First-principles data

Compound, Space group, Method, Result
Cu3La2Ni2, "C2/m, no. 12", r²SCAN, unscreened free-electron (Drude) plasma energy 3.28 eV; lowest of the three principal unscreened plasma energies 2.27 eV; energy of the lowest-lying plasmon 11.62 eV; −Re(ε)/Im(ε) at a wavelength of 633 nm 0.10; solar absorptance of an opaque sample 39 %; daylight transmission at 10 nm thickness 25 %
Cu2InPd6, "C2/m, no. 12", r²SCAN, unscreened free-electron (Drude) plasma energy 4.22 eV; lowest of the three principal unscreened plasma energies 3.83 eV; −Re(ε)/Im(ε) at a wavelength of 633 nm 0.57; solar absorptance of an opaque sample 32 %; daylight transmission at 10 nm thickness 24 %; hyperbolic spectral bandwidth Δ(ħω) 0.00 eV